First-principles data

monoclinic CeW₂CN₂ (C2/m, no. 12)
functional: PBE
volume: 12 Å³/atom